Calculated properties

Q: What does ωB97M-V/SMD//B3LYP-D4 give for the oxidation of Si(OH)<sub>3</sub>–Ge(GeH<sub>3</sub>)<sub>3</sub> (SiGe model cluster) at the Si–Ge bond by CH3COOOH(aq) (with 3 extra water molecules treated explicitly, 1 mol L⁻¹ etchant, oxidation via a multistep mechanism) (remark: this method missed its lab check; in ωB97M-V/SMD it lies below a neighboring minimum, so is no barrier from that side)?
A: The relative free energy of the second transition structure (H transfer) at 25 °C, with the sum of the isolated reactants set to zero is 55.4 kJ mol⁻¹.